{"compound": "gas-phase ligand exchange WO2Cl2 + Al(N(CH3)2)3 → WO2(N(CH3)2)Cl + Al(N(CH3)2)2Cl", "method": "PW6B95-D3(BJ)//ωB97X-D3(BJ)", "remark": "not checked against measurements", "ΔH of reaction at 298 K [kJ mol⁻¹]": -72.5}
{"compound": "homogeneous gas-phase protolytic reaction between GeH₂(NH₂)₂ and NH₃ producing GeH(NH₂)₃ and H₂", "method": "ωB97M-V//ωB97X-D3(BJ)", "ΔH of reaction at 298 K [kJ mol⁻¹]": -14.1, "ΔG_rxn (100 °C, 1 bar) [kJ mol⁻¹]": -3.0, "ΔG_rxn (200 °C, 1 bar) [kJ mol⁻¹]": -0.6, "ΔG_rxn (300 °C, 1 bar) [kJ mol⁻¹]": 1.3, "ΔG_rxn (400 °C, 1 bar) [kJ mol⁻¹]": 2.9}
{"compound": "homogeneous gas-phase protolytic reaction between Al(CH₃)(NH₂)Cl and NH₃ producing Al(NH₂)₂Cl and CH₄", "method": "r2SCAN-D4//ωB97X-D3(BJ)", "ΔH of reaction at 298 K [kJ mol⁻¹]": -86.3}
{"compound": "the gas-phase ligand exchange Al(CH3CH(CH3)O)(CH3)2 + In(CH3)3 → Al(CH3)3 + In(CH3CH(CH3)O)(CH3)2", "method": "r2SCAN-D4//ωB97X-D3(BJ)", "remark": "not checked against measurements", "ΔH of reaction at 298 K [kJ mol⁻¹]": 70.3}
{"compound": "vapor-phase ligand metathesis of IrF₆ with In(CH₃)₃ giving Ir(CH₃)F₅ and In(CH₃)₂F", "method": "CCSD(T)//ωB97X-D3(BJ)", "remark": "not checked against measurements; strong spin-orbit coupling is left out", "ΔH of reaction at 298 K [kJ mol⁻¹]": -130.3}
{"compound": "gas-phase protolysis NbH3Cp2 + HCl → NbH3CpCl + CpH", "method": "PW6B95-D3(BJ)//ωB97X-D3(BJ)", "remark": "the same calculation in ωB97M-V missed its lab check on transition metals' reaction enthalpies", "ΔH of reaction at 298 K [kJ mol⁻¹]": 88.9}
{"compound": "gas-phase silylation MoH2Cp2 + SiHCl3 → MoH(SiCl3)Cp2 + H2", "method": "PW6B95-D3(BJ)//ωB97X-D3(BJ)", "remark": "not checked against measurements", "ΔH of reaction at 298 K [kJ mol⁻¹]": -84.0}
{"compound": "the gas-phase protolysis SiH3N(CH3)2 + (CH3)3CNH2 → SiH2(N(CH3)2)(NHC(CH3)3) + H2", "method": "r2SCAN-D4//ωB97X-D3(BJ)", "ΔH of reaction at 298 K [kJ mol⁻¹]": -62.1}
{"compound": "vapor-phase ligand metathesis of PtCl₂(CO)₂ with SiF₄ giving PtClF(CO)₂ and SiClF₃", "method": "PW6B95-D3(BJ)//ωB97X-D3(BJ)", "remark": "not checked against measurements", "ΔH of reaction at 298 K [kJ mol⁻¹]": 120.1}
{"compound": "homogeneous gas reaction Al(CH₃)₃ + NH₂ → Al(CH₂)(CH₃)₂ + NH₃ (abstraction route)", "method": "r2SCAN-D4//ωB97X-D3(BJ)", "ΔH of reaction at 298 K [kJ mol⁻¹]": -36.1}
{"compound": "gas-phase protolysis NiCp2 + CH3CH2OH → Ni(CH3CH2O)Cp + CpH", "method": "PW6B95-D3(BJ)//ωB97X-D3(BJ)", "remark": "the same calculation in ωB97M-V missed its lab check on transition metals' reaction enthalpies", "ΔH of reaction at 298 K [kJ mol⁻¹]": 97.0}
{"compound": "formation of OsO₃(CH₃O)(OH) from OsO₄ and CH₃OH via gas-phase addition", "method": "r2SCAN-D4//ωB97X-D3(BJ)", "remark": "not checked against measurements", "ΔH of reaction at 298 K [kJ mol⁻¹]": 44.0}